Calculated properties

HSE06+D3 predicts that orthorhombic GaOCl (Pca21, no. 29) has a volume of 19.6 Å³ per atom.

a learned potential, harmonic, on a structure that the potential relaxed and DFT didn't predicts that monoclinic NaPbMgInSe3S (C2/m, no. 12) has a lowest optical phonon at Γ (negative if imaginary) by a learned potential of -12 cm⁻¹, a highest phonon at Γ without the LO shift by a learned potential of 257 cm⁻¹, a lowest phonon among the waves that double the cell (negative if imaginary) by a learned potential of -39 cm⁻¹, a most imaginary phonon (negative, or 0 if there is none) by a learned potential of -39 cm⁻¹ and a top of the phonon spectrum by a learned potential of 293 cm⁻¹.